Computed values

BaAu (#62), under uniaxial strain of +0.75% in the [010] direction by r²SCAN => distance from barium to the furthest atom in its first coordination sphere 3.435 Å, average transverse strain -0.373 %
Ba2InTe4 (#11), biaxially strained by +1% in the (001) plane by r²SCAN => distance from barium to the furthest atom in its first coordination sphere 4.269 Å, relative change in the (001) interplanar spacing -0.811 %
Ba5SrTi4O14 (#38), at p = 3 GPa by r²SCAN => distance from barium to the furthest atom in its first coordination sphere 2.844 Å, ΔV/V0 -2.128 %
Ba5YC6 (C2/m), at 2 GPa by GGA-PBEsol (remark: doubtful: the result may have an error that comes from the set-up or the analysis) => distance from barium to the furthest atom in its first coordination sphere 3.066 Å
BaAg2SiO3Se (#35), biaxially strained by +2% in the (100) plane by HSE06 => distance from barium to the furthest atom in its first coordination sphere 2.860 Å, relative change in the (100) interplanar spacing -1.581 %
Ba2ZnO3 (#71), under uniaxial strain of -1% in the [100] direction by HSE06 => distance from barium to the furthest atom in its first coordination sphere 2.825 Å, average transverse strain 0.231 %
Ba4TiRuO8 (#65) by HSE06 => distance from barium to the furthest atom in its first coordination sphere 2.849 Å